Calculated properties

Q: What does r²SCAN give for ZrO$_{2}$ + 6.25 at.% Gd (cation basis), orthorhombic Pbca, antipolar, with 1.56% of O sites empty to balance the dopant charge (-3% biaxial strain relative to the polar phase's (111) plane, lowest-energy orientation for this phase, one Zr$_{30}$Gd$_{2}$O$_{63}$ SQS cell) (remark: not checked against measurements)?
A: The pseudocubic lattice parameter, shortest axis is 5.030 Å, the second-longest pseudocubic lattice parameter is 5.091 Å and the longest edge of the pseudocubic cell is 5.230 Å.

Task: estimate the DFT-LDA result for tetragonal (P42/nmc) Hf0.5Zr0.5O2 with Dy on 12.5% of the cation sites and compensating vacancies on 3.12% of the O sites (stress-free, one quasi-random Hf14Zr14Dy4O62 cell) (remark: not checked against measurements; the tetragonal cell is distorted, and is tetragonal only on average; nearer to cubic than to tetragonal).
Answer: pseudocubic lattice parameter, shortest axis 5.067 Å, second-longest pseudocubic lattice parameter 5.074 Å and longest edge of the pseudocubic cell 5.077 Å

Task: estimate the r²SCAN result for HfO$_{2}$ in the tetragonal P42/nmc structure with Gd replacing 6.25% of the cations, charge-balanced by vacancies on 1.56% of the O sites (+3% biaxial strain relative to the polar phase's (111) plane, lowest-energy orientation for this phase, one Hf$_{30}$Gd$_{2}$O$_{63}$ SQS cell) (remark: not checked against measurements; the tetragonal cell is distorted, and is tetragonal only on average).
Answer: pseudocubic lattice parameter, shortest axis 5.129 Å, second-longest pseudocubic lattice parameter 5.138 Å and longest edge of the pseudocubic cell 5.262 Å

Q: What does GGA-PBEsol give for antipolar Pbca-ZrO$_{2}$ with 6.25% of the host cations replaced by cerium (0% biaxial strain relative to the polar phase's (001) plane, lowest-energy orientation for this phase, one Zr$_{30}$Ce$_{2}$O$_{64}$ SQS cell) (remark: not checked against measurements)?
A: The pseudocubic lattice parameter, shortest axis is 5.054 Å, the second-longest pseudocubic lattice parameter is 5.077 Å and the longest edge of the pseudocubic cell is 5.274 Å.